First-principles data

The H-H pair (H_i–H_i) in α-quartz silicon(IV) oxide (space group P3221, No. 154) (net magnetization 1 μB (q = -1), 0 μB (q = -2)) was studied in HISS (remark: one charge is never the lowest (negative U); the pair isn't bound at some charges; such values missed their lab check), where its E_rel (q = -1, from the q = -2 geometry) equals 2.71 eV and its E_rel (q = -2, from the q = -1 geometry) equals 2.77 eV. Interstitial Cd in diamond cubic Si (space group Fd-3m) (net spin 1 μB at charge +1 and 0 μB at charge 0, in a metastable form at charge +1) was studied in DFT-HSE06 (remark: one charge is never the lowest (negative U); such values missed their lab check), where its E_rel (q = +1, from the q = 0 geometry) equals 0.16 eV and its E_rel (q = 0, from the q = +1 geometry) equals 0.55 eV.